Calculated properties

| compound | space group | functional | result |
|---|---|---|---|
| Hf$_{3}$V$_{8}$Mo | P3m1, no. 156 | r²SCAN | interband ε2 (3 eV) 21; interband ε2 (5 eV) 9.3 |
| SrPd$_{5}$Ag$_{7}$ | Imm2, no. 44 | r²SCAN | interband ε2 (0.5 eV) 86; interband ε2 (0.75 eV) 55; interband ε2 (1 eV) 32; interband ε2 (1.25 eV) 20; interband ε2 (1.5 eV) 15; interband ε2 (2 eV) 13 |